First-principles data

| Formula | Space group | Case | Theory | Result |
|---|---|---|---|---|
| Si5GeSn4 | Imm2 | - | r²SCAN | theoretical gap between filled and empty levels 0.189 eV |
| ReSTe | I-4m2 | Hf substituting for Re, 1 in 8 | HSE | theoretical gap between filled and empty levels 0.000 eV |
| MgHgSe2 | P1 | Au substituting for Hg (site 2 of 2), 25% Au | OFR2 | theoretical gap between filled and empty levels 0.245 eV |
| WSTe | P-6m2 | - | HSE06+D3(BJ) | theoretical gap between filled and empty levels 0.191 eV |
| cubic Hf3N4 | I-43d | Pd substituting for Hf, 1 in 12 | LDA | theoretical gap between filled and empty levels 0.000 eV |
| Ga6As5Sb | Pm | neutral arsenic vacancy (site 2 of 5), 48-atom cell | r2SCAN+D3(BJ)-ATM | theoretical gap between filled and empty levels 0.000 eV |
| AuCaSrN | P21/m | substitutional magnesium on the calcium site, 1 in 8 | HSE | theoretical gap between filled and empty levels 0.040 eV |
| Ag2MgGeTe4 | I-42m | - | HISS | theoretical gap between filled and empty levels 1.076 eV |
| AlGa7AsSb7 | R3m | neutral antisite aluminum on the gallium sublattice (site 2 of 7), 48-atom cell | r2SCAN+D3(BJ) | theoretical gap between filled and empty levels 0.000 eV |
| Ru2SrO6 | P-31m | substitutional selenium on the oxygen site, 1 in 18 | HSE | theoretical gap between filled and empty levels 0.000 eV |
| GeSi11 | R3 | As substituting for Ge, 1 in 4 | GGA-PBEsol | theoretical gap between filled and empty levels 0.000 eV; theoretical widest gap near the Fermi level 0.244 eV |
| 2H-MoTe2 | P63/mmc | substitutional phosphorus on the molybdenum site, 1 in 8 | HSE | theoretical gap between filled and empty levels 0.000 eV |